DFT results

Compound; Space group; Theory; Result
KPbP; P63mc; r²SCAN+rVV10; theoretical electronic band gap 0.75 eV
ZrMoO5; P21/c; r²SCAN+rVV10; "density 4.64 g/cm^3; ΔE vs. competing phases 74 meV atom⁻¹; cohesive energy 6.50 eV atom⁻¹"